Fe2Ni2PdAs4 (space group P2_1/m, #11); r²SCAN+rVV10; largest atomic moment 2.68 μB; magnetisation 0.00 T; size of the spin polarisation at Fermi level 0.00 %; lead of parallel spins over the best other order -78 meV per magnetic atom
V2Fe3RuBeSi (space group Pmm2, #25); r²SCAN; formation energy -0.32 eV per atom